Calculated properties

Crystal  Symmetry  System  Functional  Remark  Result
Sn substituting for Ni at the Σ9 (221)[1-10] symmetric tilt grain boundary in CsCl-type NiAl  -  1.35 solute atoms per nm²  DFT (r2SCAN)  not checked against measurements; a lower structure may exist  segregation energy at the most favourable site relative to the corresponding bulk NiAl site, negative if bound -1.95 eV
Pca2_1 Hf₀.₅Zr₀.₅O₂ (011) slab in vacuum (8 cation layers)  -  3 HCl adsorbed for every 37 Å² of each face, alternately stacked Hf and Zr planes, polar direction parallel to c  LDA on r2SCAN+rVV10 geometries  not checked against measurements; includes the effect of the field from its faces' net charge; the bare film is only metastable; it may have no barrier to the lower form; only metastable  binding energy per adsorbed HCl relative to the pristine film (negative for favorable binding) -1.749 eV
titanium disilicide  #63  Cᵢ-V_Ti associate  PBEsol + defect scattering theory  not checked against measurements; only metastable, as the same atoms are lower as a pair  average residual resistivity per at.% over crystal directions, dilute limit 57.5 μΩ cm per at.%
the reaction Ru(CH3)Cp(CO)2* + O* → Ru(CH2)Cp(CO)2* + OH* on Ru(0001) precovered with 10.1 O per nm²  -  1.59 nm² cell  r2SCAN+rVV10//rev-vdW-DF2  the same calculation in rev-vdW-DF2 missed its lab check on clean surfaces' barriers; the barrier may be too high, as the path starts above the reactants' lowest state  activation energy relative to the separately adsorbed reactants 2.20 eV
sapphire (aluminium oxide)  -  C_O-C_O associate, charge -1, spin 1/2, about C1 symmetry, nucleus: Al with 5 O at 1.85 to 2.05 Å and 1 C at 1.94 Å, 1.94 Å from the atom with the most spin  PBEsol on HSE06 geometries  -  ²⁷Al quadrupolar coupling constant -13.5 MHz; Voronoi spin population of the atom 0.009 electrons
amorphous In-Ga-Zn-O (In:Ga:Zn = 3:2:1)  -  H atom (neighbours Ga at 1.57 Å (which has 4 O), In at 2.27 Å (4 O); nearest O at 2.40 and 2.51 Å) at an O vacancy holding one H (charge -1; as H on metal; the missing O was bonded to 1 In, 2 Ga and 1 Zn; nearest metals Ga at 1.8 Å, Ga at 2.2 Å, In at 2.5 Å, Ga at 3.0 Å and Zn at 3.2 Å)  DFT (r2SCAN)  such values missed their lab check, which had only other elements; a learned potential made the glass; it may ionize in a larger cell; metals trap two of the electrons, and in HSE06 such forms are almost never as stable as charge +1; includes a lasting rearrangement of the glass  NQCC C_Q for ²H 0.069 MHz; quadrupole asymmetry parameter η 0.03
TaN  P-6m2  Pt migration by the vacancy mechanism, on N's site, paired with a vacancy of N  DFT (r2SCAN)  not checked against measurements; an upper bound; activation energies built on it missed their lab check  migration barrier within the (001) plane 4.47 eV; Em (3D), upper bound 4.53 eV; E_saddle,max (solute hops) − E_min (solute–vacancy pair) 1.18 eV
hydroxylated monoclinic HfO2(-111), with 2.3 terminal OH and 2.3 bridging OH per nm²  -  band of the bend of OH bonded to two Hf (the 3rd highest in wavenumber of 4 such; one mode per cell) at the reacting site after the step O-H* + O-Hf(OH)3* → (O)2Hf(OH)2* + H2O (earlier: HfCl4 binds at O-H and loses Cl as HCl, then H2O replaces the grafted group's Cl with OH, releasing HCl (three times)), 1.3 nm² cell  r2SCAN+rVV10  the product may have lower forms  contrib. of named motion to band 74 %
reactant complex of the gas-phase ligand exchange Ti(N(CH3)2)3Cp + AlCl3 → Ti(N(CH3)2)2CpCl + Al(N(CH3)2)Cl2  -  multiplicity: singlet  ωB97M-V//ωB97X-D3(BJ)  not checked against measurements  enthalpy minus the summed enthalpies of the isolated reactants, all at 298 K -181.8 kJ/mol
beta-carborundum  -  C_Si-P_Si associate, 3C polytype, charge +1, Cs symmetry, local vibrational mode: the 5th highest of 6, mostly of atoms other than the defect's C and P, in a phonon gap  DFT (r2SCAN)  its lab check passed, but had no case like this  harmonic isotopic shift Δν relative to ¹²C on ¹³C labeling of the defect's C atom -2.2 cm^-1; harmonic frequency shift on substituting ¹³C for ¹²C at a neighbouring site 1.67 Å from the defect C atom -9.4 cm^-1
diamond-cubic germanium  -  Cᵢ, at the measured lattice, charge +1, spin 1/2, about C2v symmetry, nucleus: Ge with 1 C at 1.95 Å and 3 Ge at 2.43 to 2.55 Å, 1.95 Å from the atom with the most spin, mean of 2 alike  r2SCAN on HSE06 geometries  -  Voronoi spin population of the atom -0.010 electrons
gas-phase metathesis SiH₂(CH₂CH₃)(N(CH₃)₂) + Zn(C₂H₅)₂ → SiH(CH₂CH₃)₂(N(CH₃)₂) + ZnH(C₂H₅)  -  -  ωB97X-D3(BJ)  -  internuclear separation of the reacting Si–H bond in the first reactant 1.50 Å; Mayer bond order (MBO) of the reactive Si–H bond in the first reactant 0.94; q(Si) (Hirshfeld, reactant 1) 0.35 e; d(Zn–C) of the reacting bond in the second reactant 1.96 Å; MBO of the reacting Zn–C bond in reactant 2 0.97; charge on the zinc centre in the second reactant by Hirshfeld partitioning 0.48 e
one boron atom introduced into the amorphous Al₆₀Ti₄₀ structure  -  mean of the per-cell values  r2SCAN on a learned potential's geometries  a learned potential made the glass; too high, as those sites weren't relaxed in DFT  median of the other sites' energies referenced to the most stable site 1.46 eV
rhodium monosilicide  #62  Y diffusing by the vacancy mechanism, substitutional on the Rh site, paired with a Rh vacancy, b < a < c setting  DFT (r2SCAN)  -  Bader charge on Y at the saddle point 1.67 e; Y magnetic moment at the saddle point 0 μ_B; relaxation volume at the saddle point 16.5 Å^3; closest Y-Si contact in the saddle-point configuration 2.74 Å; closest Y-Rh contact in the saddle-point configuration 2.77 Å
BaSnO3  Pm-3m  cubic perovskite structure, in tension along [111], other stresses relaxed  DFT (PBEsol)  -  tensile stress (true) at 1% extension 2.30 GPa; tensile stress (true) at 2.5% extension 5.59 GPa; tensile stress (true) at 5% extension 10.6 GPa; tensile stress (true) at 7.5% extension 15.1 GPa; tensile stress (true) at 10% extension 18.9 GPa
amorphous Si₃N₄ slab bearing 4.3 NH₂ and 4.3 NH per square nanometer of surface  -  etch step (*N)3Si(NH2) + HCl(g) → (*N)3SiCl + NH3(g) (HCl replacing NH2), scission of the 1.73 Å bond at the Si with starting Si-N bonds of 1.73, 1.73, 1.79 and 1.79 Å, in-plane cell area 1.16 nm²  r2SCAN+rVV10  not checked against measurements; a proton is already shared or passed in the adsorbed state; one patch of a glass that a learned potential made; one site of one small amorphous model; the surface is metastable, as it has a lower form  adsorption energy of the pre-reaction complex (negative if exothermic) -1.37 eV
O diffusion along the coincident-site Cu(111)/Si₃N₄(0001) heterointerface (β-Si₃N₄)  -  coincidence-site match of 9:1 surface cells, θ = 0°, Si₃N₄ strain -0.3%, -0.3%  DFT (r2SCAN)  this method missed its lab check; an idealized interface  [-101] diffusion activation energy, migration plus any defect formation 2.97 eV; [1-21] diffusion activation energy, migration plus any defect formation 2.97 eV; activation energy in the easiest direction minus the bulk value 2.37 eV; lowest grain-boundary diffusion activation energy relative to bulk, including the segregation energy -0.57 eV
ditantalum carbide  #164  Sc diffusing by the vacancy mechanism, occupying the Ta lattice site, associated with a missing Ta atom  RPBE on r2SCAN geometries  not checked against measurements  Eb(solute–vacancy), with Eb > 0 for attraction 0.50 eV
half-cell reaction [TiOF(H₂O)₄]⁺ + H⁺ + e⁻ → [TiF(OH)(H₂O)₄]⁺ in water  -  -  r2SCAN-D4/SMD//B3LYP-D4 with no outer waters  the same calculation in ωB97M-V/SMD missed its lab check; the method's mean absolute error on like measurements is 0.26 V  standard reduction potential on the SHE scale -0.44 V
amorphous In-Ga-Zn-O (In:Ga:Zn = 2:3:1)  -  24 In atoms, melt-quench model no. 7, without defects  r2SCAN with semicore states  such values missed their lab check, which had only other elements; a learned potential made the glass  site-averaged absolute value of C_Q for ¹¹⁵In (all In sites) 213 MHz; mean absolute ¹¹⁵In quadrupolar coupling constant C_Q over the 12 sites coordinated by 5 O atoms 235 MHz; mean absolute ¹¹⁵In quadrupolar coupling constant C_Q over the 10 sites coordinated by 6 O atoms 199 MHz
rocksalt magnesia  -  Hg_Mg, charge +1, spin 1/2, about D4h symmetry, nucleus: O with 5 Mg at 2.09 to 2.17 Å and 1 Hg at 2.17 Å, 2.17 Å from the atom with the most spin, mean of 4 alike  hybrid DFT (HSE06)  -  spin-up minus spin-down p occupation in the atom's PAW sphere 0.164 electrons
Ta₂AlC  #194  In diffusing by the vacancy mechanism, occupying the Al lattice site, associated with a missing Al atom  DFT (r2SCAN)  this method missed its lab check  Ea for diffusion at constant cv 0.54 eV
β-phase Ga₂O₃ (010) facet with a hydroxyl layer of 5.8 terminally bound and 5.8 bridge-bonded OH per nm²  -  surface O atom (bonded to 2 Ga, and to Ga of the adsorbate; 1.8 Å below the adsorbate-free surface's top heavy atom) beside the adsorbed product of the step O-GaEt2* + N2O → O-GaEt(OEt)* + N2 (earlier: GaEt3 binds at O-H and loses Et as C2H6), 0.73 nm⁻² coverage  r2SCAN+rVV10  the product may have lower forms  minimum O–Ga bond length 1.86 Å; max. O-Ga bond distance 1.92 Å; d(O–Ga_ads) 1.85 Å
reaction Cu(P(CH3)3)(acac)* → Cu(acac)* + P(CH3)3* on Al/Cu-terminated θ-CuAl2(101)  -  acac: acetylacetonate  harmonic transition-state theory on RPBE//rev-vdW-DF2  -  log10 of the rate constant of the forward reaction in s⁻¹ at 200 °C 9.2; log10 of the rate constant of the forward reaction in s⁻¹ at 300 °C 9.8; log10 of the rate constant of the forward reaction in s⁻¹ at 400 °C 10.3; log10(k_rev/s⁻¹) at 300 °C, per site at unit coverages 3.9; log10 of the reactive sticking coefficient at 300 °C -1.7
the reaction N2H4* → 2 NH2* on Mo(321) precovered with 1.8 acac per nm²  -  1.67 nm² cell, acac: acetylacetonate  rev-vdW-DF2  not checked against measurements; the layer has a lower arrangement that the search missed  energy of reaction with all species adsorbed separately -3.46 eV
single B atom on free-standing 1L h-BN with a one-ring hexavacancy  -  -  HSE06-D3(BJ) on r2SCAN+rVV10 geometries  barely checked against measurements  E_ads at the preferred site (vs. isolated atom, > 0 if bound) 6.67 eV; lowest-energy-site energy relative to adsorption on the pristine layer -6.08 eV
a-In-Sb-O (In:Sb = 5:1) containing an H_i defect  -  charge state q = -1, hydroxyl with r(O–In) = 2.21, 2.24, 2.47 Å and r(H···O) = 1.76 Å to the next O  DFT (r2SCAN)  a learned potential made the glass; this method's wavenumbers just missed their lab check  calculated harmonic O-H stretch frequency 3177 cm^-1; O-H bond length 0.992 Å; q_Bader(H) 0.61 e
the gas-phase protolysis Ir(OH)2F4 + H2O → Ir(OH)3F3 + HF  -  -  transition-state theory with Eckart tunneling on ωB97M-V//ωB97X-D3(BJ)  this method missed its lab check on rates; strong spin-orbit coupling is left out  log10 of the per-collision reaction probability at 100 °C in the high-pressure limit -22.3; log10 of the per-collision reaction probability at 200 °C in the high-pressure limit -18.4; log10 of the per-collision reaction probability at 300 °C in the high-pressure limit -15.8; log10 of the per-collision reaction probability at 400 °C in the high-pressure limit -13.9
tungsten semicarbide  #162  Zr diffusing by the vacancy mechanism, occupying the W lattice site, associated with a missing W atom  RPBE on r2SCAN geometries  not checked against measurements  Eb(solute–vacancy), with Eb > 0 for attraction 0.08 eV
wet-chemical step in which aqueous HF₂⁻ breaks the Si-Br bond on post-halogen-etch silicon (modeled as the cluster Si(SiH₃)₃-Br)  -  plus 6 explicit H2O, etchant conc. 1 M, proceeding associatively  ωB97M-V/SMD//B3LYP-D4  this method missed its lab check; the change with temperature is unreliable  free energy of activation ΔG_act (80 °C, max. rise from reactants or any prior minimum) 30.6 kJ/mol; log10 k (Eyring, per bond, k in s⁻¹, 80 °C, 1 M etchant) 8.3
bilayer of GaSe-type In2SeTe (Se-In-In-Te from the bottom) on GaSe-type In2SeTe (Te-In-In-Se from the bottom) sliding from AbbA BaaB to AbbA CbbC stacking  -  atomic planes listed from the bottom, A/B/C for anions and a/b/c for cations  r2SCAN+rVV10  not checked against measurements  peak interlayer shear stress (out of AbbA CbbC stacking) 391 MPa
rhombohedral InGaZnO₄ (R3m) with Pb substituting for 11.1% of the Zn (1.4×10²¹ dopants per cm³)  -  Ga and Zn on separate crystal planes, periodically arranged neutral dopants, cell fixed to the undoped r2SCAN one, spin-orbit interaction omitted  TASK on r2SCAN geometries  not checked against measurements  computed mean energy of the in-gap impurity band above the valence band maximum 1.31 eV; computed low-energy edge of the impurity band in the forbidden gap, measured from the VB top 1.08 eV; computed maximum energy of the in-gap impurity band (IB), referenced to Ev 1.37 eV; proportion of in-gap impurity band states occupied by electrons 100 %; fraction of the in-gap impurity band localized on Pb 29 %; total projected weight of the in-gap impurity states on Pb's neighbors 54 %